DFT results

silicon (Si) [Fd3̄m], Ni_Si at the 60° perfect dislocation, Burgers vector 1/2⟨110⟩, line along ⟨110⟩, glide plane (111), core structure: glide set, with a 5/7 ring and its core atoms paired along the line, one defect per 15.4 Å of line
functional: dielectric-dependent r2SCAN hybrid on r2SCAN geometries
remark: the same calculation in r2SCAN missed its lab check
segregation energy from the bulk (charge state -1) to the dislocation core (charge state 0), Fermi level at mid-gap, sign chosen so that positive means attraction: 2.03 eV

gallium(III) arsenide (GaAs) [F4̄3m], O dopant on the As sublattice at the Ga-core Lomer dislocation (pure edge), Burgers vector 1/2⟨110⟩, line along ⟨110⟩, glide plane (001), core structure: 5/7 ring, one defect per 16.0 Å of line
functional: r²SCAN
remark: this method missed its lab check in Si; includes the potential of a charged line, which depends on the cell; the crystal between the cell's cores is strongly sheared
binding energy to the dislocation (positive = attractive) at a Fermi level 0.24 eV above the VBM: 1.84 eV
binding energy to the dislocation (positive = attractive) at a Fermi level 0.37 eV above the VBM: 1.84 eV

silicon carbide (SiC) [P6₃mc], interstitial carbon at the basal 90° Shockley partial with an silicon core, 4H polytype, Burgers vector 1/3⟨1-100⟩, line along ⟨11-20⟩, glide plane (0001), core structure: glide set, with the single-period reconstruction, one defect per 12.3 Å of line
functional: HSE06 on r2SCAN geometries
remark: the same calculation in r2SCAN missed its lab check in Si; may include the metastable core's own relaxation
binding energy to the dislocation (positive = attractive) at a Fermi level 0.76 eV above the VBM: 3.58 eV
binding energy to the dislocation (positive = attractive) at a Fermi level 2.61 eV above the VBM: 4.69 eV